When the aqueous oxidation of the Si-P bond of SiH2(OH)-PH2 (a cluster model of phosphorus-doped silicon) by H2SO5 (3 further explicit waters, etchant at 1 mol/L, its parts already together, multistep oxidation) is calculated with LC-ωPBE-D3(BJ)/SMD//B3LYP-D4 (remark: this method missed its lab check; B3LYP-D4 and ωB97M-V disagree, so the saddle may be misplaced), the activation free energy at 25 °C (largest rise from the reactants or any earlier minimum) is 101.3 kJ/mol and the log10 k (Eyring, per bond, k in s⁻¹, 25 °C, 1 M preassociated etchant) is -5.0. When the aqueous cleavage of the Ge-Si bond of Ge(OH)2-Si on an edge of a ten-atom cage cut from silicon and capped with H, as on a (100) face, with Si elsewhere (a cluster model of SiGe) by F⁻ (3 extra explicit H2O, [etchant] = 1 M, associative pathway) is calculated with r2SCAN-D4/SMD//B3LYP-D4 (remark: this method missed its lab check; ωB97M-V's barriers for Ge and SiGe are far above those from measured etch rates), the activation free energy at 25 °C (largest rise from the reactants or any earlier minimum) is 96.7 kJ/mol and the log10 of the reaction rate per bond in 1/s from the Eyring equation at 25 °C with 1 M etchant is -4.2. When the cleavage of the In–P bond by aqueous OH⁻ in the In(OH)2(H2O)-PH2 cluster model of InP (6 additional explicit water molecules, 1 M etchant, hydrolysis) is calculated with PBE0-D3(BJ)/SMD//B3LYP-D4 (remark: this method missed its lab check; the metal has fewer neighbors than in many solids, so may react far more easily than its film; the metal may hold too few waters; ωB97M-V's barriers on metals are below measured ones), the activation free energy at 25 °C (largest rise from the reactants or any earlier minimum) is 107.8 kJ/mol and the log10 of the reaction rate per bond in 1/s from the Eyring equation at 25 °C with 1 M etchant is -6.1. We ran ωB97M-V/C-PCM//B3LYP-D4 on hydrolytic cleavage of the germanium–silicon bond of the SiGe model compound Ge(SiH3)3-SiH3 by H3O⁺ in aqueous acid (3 additional explicit waters, etchant concentration 1 mol/L, direct mechanism with no adduct formation, alternative to the lowest-energy path located) (remark: this method missed its lab check; ωB97M-V's barriers for Ge and SiGe are far above those from measured etch rates) and found that its activation free energy at 25 °C (largest rise from the reactants or any earlier minimum) is 210.5 kJ/mol.